Formula	Space group	System	Functional	Result
ZnPS3	P-1	sheet, 2 layers	DFT-LDA	ionization potential 6.50 eV
orthorhombic Ti2Co3Al	Cmmm	Ta_Ti defect, site fraction 1/8	MACE-MPA-0 (machine-learned potential)	substitution energy E_sub 0.64 eV